Calculated properties

According to DFT-r2SCAN, Cu substituting for Pd in CaPdAl6 (space group P4/mmm) (1 in 4) has an energy of substitution of 1.52 eV.
At the DFT-HSE06 level, a neutral H interstitial defect in Sr<sub>6</sub>AgIn (space group C2/m) (32-atom cell, chemical potentials of the pure elements) (remark: doubtful: it includes the strain energy of another functional's geometry) shows an E<sub>f</sub> of -0.67 eV.
At the DFT-HSE06 level, a Sb atom occupying a Sn lattice site in GeSi<sub>5</sub>C<sub>5</sub>Sn (space group Pm) (on 1 of 4 sublattice sites) shows a density of electronic states g(E) within roughly 0.4 eV on either side of the Fermi level of 0.076 states/eV per atom.
At the PBEsol+DMFT level, a neutral Ti-on-In antisite in Ti4ZnInO2 (space group P-6m2) (32-atom cell) shows a long-time d-shell moment in the paramagnet (maximum over sites) of 0.213 μB and an instantaneous d-shell moment (maximum over sites) of 1.683 μB.
According to HSE12s, Pt<sub>2</sub>Ni<sub>5</sub>Ga<sub>2</sub> (001) (space group C2/m) (11.0 Å thick film) has an E<sub>vac</sub> − E<sub>F</sub> of 4.94 eV.
According to DFT-HSE06, Sc<sub>2</sub>ZrNiAu<sub>2</sub>Al<sub>3</sub> (010) (space group Amm2) (6.2 Å thick film) has a density of electronic states g(E) within roughly 0.2 eV on either side of the Fermi level of 0.672 states/eV per atom.
According to DFT-r2SCAN, TiNbMo<sub>4</sub>Ru<sub>2</sub> (11-20) (space group R-3m) (8.8 Å thick film) has a density of electronic states g(E) within roughly 0.2 eV on either side of the Fermi level of 0.892 states/eV per atom.
According to DFT-PBEsol, Pd<sub>3</sub>Au (100) (space group I4/mmm) (3.9 Å thick film) has a density of electronic states g(E) within roughly 0.2 eV on either side of the Fermi level of 1.937 states/eV per atom.